DFT results

DFT-PBEsol predicts that the (11-20) surface plane of KCaCO3F [P-6m2] (10.2 Å film) has a CBM depth below vacuum of 1.66 eV.
HSE03 gives a titanium atom occupying an antimony lattice site (6-fold site) in a sheet of ordered BiSbS1.5Te1.5 (1 in 4) (remark: doubtful) a CBM depth below vacuum of 4.78 eV.
DFT (LDA) gives the (001) surface plane of alpha-PbO2-type stannic oxide (5.3 Å film) a CBM depth below vacuum of 6.62 eV. As measured, SnO2 (P42/mnm) has an electron affinity of 5 eV.
revTPSS predicts that the (001) surface of rock-salt LiCl [Fm-3m] (12.7 Å film) has a CBM depth below vacuum of 0.89 eV.
HSE06@PBE predicts that a sheet of GaS [P-6m2] (2 layers) has a CBM depth below vacuum of 3.65 eV.
revPBE gives the (10-10) surface plane of wurtzite gallium(III) phosphide (10.1 Å film) a CBM depth below vacuum of 3.57 eV. In experiments on GaP (cubic, F-43m), the electron affinity is 4 eV.
SCAN predicts that the (110) surface of RbNaClI [P4mm] (6.5 Å film) has a CBM depth below vacuum of 1.47 eV.
HSE03 gives a sheet of ScNbP2Br2 [Pm] (3 layers) (remark: doubtful) a CBM depth below vacuum of 4.71 eV.
DFT-PBEsol predicts that the (110) surface plane of lithium vanadium oxyfluoride [C2/m] (7.9 Å film) has a CBM depth below vacuum of 2.68 eV.
HSEsol predicts that the (11-20) surface of GaInSb2 [P3m1] (9.1 Å film) has a CBM depth below vacuum of 3.76 eV.
DFT (LDA) predicts that the (100) surface plane of Pb6S3Se2Te [C2/m] (19.2 Å film) has a CBM depth below vacuum of 4.45 eV.
r2SCAN+rVV10 gives an atomically thin sheet of BiSbSeTe2 [C2/m] (3 layers) a CBM depth below vacuum of 4.51 eV.
DFT-PBE predicts that the (111) surface plane of cesium hexaiodostannate double perovskite (13.9 Å film) has a CBM depth below vacuum of 5.23 eV.
PBEsol+D3(BJ) predicts that the (11-20) surface plane of lanthanum silver fluoride LaAgF4 [R-3m] (8.3 Å film) has a CBM depth below vacuum of 2.43 eV.
DFT-PBE predicts that the (0001) surface plane of beta-germanium(IV) nitride (4.7 Å film) has a CBM depth below vacuum of 5.70 eV.
HSE06@PBE predicts that the (100) surface plane of InBAsP [Pmn2_1] (5.5 Å film) has a CBM depth below vacuum of 4.58 eV.
DFT-PBE predicts that the (101) surface plane of yttrium oxychloride [P4/nmm] (9.9 Å film) has a CBM depth below vacuum of 2.02 eV.
HSE03 gives the (11-20) surface plane of ordered HgS0.5Se0.5 [P3m1] (8.7 Å film) a CBM depth below vacuum of 4.63 eV.
PBE0@PBE gives the (010) surface of HfSnO4 [P21/m] (7.0 Å film) a CBM depth below vacuum of 3.64 eV.
DFT (LDA) gives the (100) surface plane of scandium indium telluride ScIn3Te4 [I-42m] (8.3 Å film) a CBM depth below vacuum of 4.67 eV.
DFT (r2SCAN) gives the (11-20) surface plane of ordered Sn0.8Ge0.2Se0.2Te0.8 [R3m] (4.3 Å film) a CBM depth below vacuum of 3.78 eV.
PBE+D3(BJ) predicts that the (0001) surface plane of corundum-type indium(III) oxide (9.7 Å film) has a CBM depth below vacuum of 4.99 eV. Experiment gives In2O3 (Ia-3) an electron affinity of 4.5 eV.
DFT (LDA) gives the (11-20) surface of Ga2AlAs2Sb [P3m1] (8.2 Å film) a CBM depth below vacuum of 4.26 eV.
AM05 predicts that the (001) surface of AgAsO2 [C2] (12.6 Å film) has a CBM depth below vacuum of 2.73 eV.